DFT results

Within r2SCAN+rVV10, HgPSb in #156 is found to have a bulk modulus K of 38 GPa.
the C2Gd4I5(0 1 3) surface in #71 was studied in DFT-r2SCAN, where its surface energy σ equals 0.17 J m-2.
Within PET-MAD, on structures that it relaxed and DFT didn't, the (210) surface of UIrGe in Pnma (remark: on (210), next to Ir and U) is found to have a MLIP activation barrier E_a for dissociation of adsorbed H2 at MLIP-optimized geometries of 0.18 eV, an energy of the H2 dissociation transition state, optimised and evaluated with a machine-learned interatomic potential of -0.21 eV and a machine-learned force field (MLFF) energy of side-by-side H2 dissociation products at MLFF-optimized geometries of -1.34 eV.
Ca2Ga2S3Se2 in #164 was studied in DFT-HSE06, where its theoretical E_gap equals 1.84 eV.
Within DFT-r2SCAN, NiU in #199 is found to have a calculated density of 15.42 g/cm^3, an energy above the convex hull of competing phases of 45 meV per atom, a crystal binding energy relative to isolated atoms of 5.31 eV atom⁻¹ and a Fermi-level density of states of 0.91 per eV per atom.
Al3Er2Pd in #194 was studied in DFT-r2SCAN, where its heat of formation equals -0.75 eV atom⁻¹.
Within DFT-r2SCAN, FeSi2Ta in #55 is found to have a bulk modulus K of 198 GPa.
MnO6RhSm2 in #14 was studied in DFT-HSE06 (remark: 4f levels left out), where its theoretical min. direct gap equals 2.13 eV.
Y2ZrO5 in Cmcm (ion: Li, by: interstitial, directions: 1) was studied in r2SCAN (on a learned potential's structures, which DFT didn't relax again where its forces were small, with any size correction from that potential's own relaxations), where its lithium interstitial migration energy along the most favorable pathway equals 0.671 eV.
kesterite-type Ag2GeS4Zn was studied in a calculation of effective masses (r2SCAN on HSE06's structure, without spin-orbit coupling), where its mean hole effective mass m_h* equals 1.22 m0, its hole effective mass in the lightest direction equals 1.07 m0, its hole effective mass in the heaviest direction equals 1.31 m0, its hole density-of-states effective mass equals 1.90 m0, its splitting between the top two valence bands at the VBM equals 0.21 eV and its minimum splitting between the top two valence bands near the VBM equals 0.14 eV.
Within DFT-r2SCAN, the (001) surface of TaMn2B4 in Immm (remark: on (001), nearest to Mn) is found to have a dissociative adsorption barrier of gas-phase H2 (r2SCAN) of 0.3 eV, a r²SCAN transition state energy for dissociative chemisorption of H2 of 0.30 eV and an energy of dissociatively adsorbed H2 with adjacent fragments, using the r²SCAN functional of 0.13 eV.
Within r2SCAN+rVV10, K2MnS2 in #72 is found to have a heat of formation of -1.35 eV atom⁻¹.
Ag7Br48Cs16Nd8V in #139 was studied in HSEsol, where its atomic volume equals 36.0 A^3/atom.
The (001) surface of SrGa4O7 in C2/c was studied in r2SCAN+rVV10, where its surface energy σ equals 1.28 J m-2.
the Hg3MgTe4(1 0 0) surface in #215 was studied in r2SCAN+rVV10 (remark: may be polar), where its surface energy σ equals 1.05 J m-2.
the A15 Nb3Sb(2 2 1) surface was studied in DFT-r2SCAN, where its surface energy σ equals 2.15 J m-2.
An isolated Bi solute atom in N5Zr8 in #115 was studied in DFT-r2SCAN, where its Bi solution energy E_sol equals 3.10 eV, its enthalpy of solution of Bi at saturation equals 3.89 eV and its volume change per Bi solute atom equals 7.2 Å3.
Within DFT-HSE06, AlLa3S6 in #36 is found to have a theoretical min. direct gap of 3.09 eV, a theoretical energy gap including spin-orbit interaction of 3.09 eV, a calculated density of 4.05 g/cm^3 and an energy above the convex hull of competing phases of -3 meV per atom.
Within B3LYP, Cu8Al7TiO16 in R-3m is found to have a theoretical E_gap of 2.53 eV.
Sr24Ca7CdO32 in R3m (no spin) was studied in PBE0, where its heat of formation equals -2.75 eV atom⁻¹.
Ag2TiO3 in C2/c was studied in the study of doping limits (r2SCAN, against HSE06's band edges), where its n-type doping limit (E_CBM − E_F) equals 1.09 eV, its E_F − E_V at the p-type doping limit equals 0.92 eV and its doping limit (lesser of n-type and p-type) equals 0.92 eV.
the Au2GaMg(10-12) surface in #194 was studied in DFT-r2SCAN, where its surface energy σ equals 0.97 J m-2.
Within band alignment in G0W0 (on r2SCAN's bands), the AlNO2Zn2(1 0 0) surface in #36 is found to have a quasiparticle ionisation energy (IE) from G_0W_0 of 7.28 eV and an E_vac − E_CBM (G0W0, most stable face) of 3.36 eV.
ScSnTi2 in #63 was studied in DFT-PBEsol, where its shear modulus equals 51 GPa and its elastic modulus equals 129 GPa.